Computed values

r²SCAN ΔSCF on r²SCAN+rVV10 geometries gives a Zn atom (bonded to 2 C, and to O of the surface) of intact adsorbed ZnMe2 on OH-terminated amorphous InGaZnO4 (6.9 OH nm⁻²) (at a coverage of 0.86/nm²) (remark: not checked against measurements; one small patch, and a learned potential made the glass; the surface is metastable, as it has a lower form) a core-level Zn 2p3/2 binding-energy shift (relative to Zn bonded to 2 C in gaseous ZnMe2) of -2.18 eV, an initial-state part of the Zn 2p3/2 shift (relative to Zn bonded to 2 C in gaseous ZnMe2) of -0.92 eV and a final-state (screening) part of the Zn 2p3/2 shift (relative to Zn bonded to 2 C in gaseous ZnMe2) of -1.26 eV.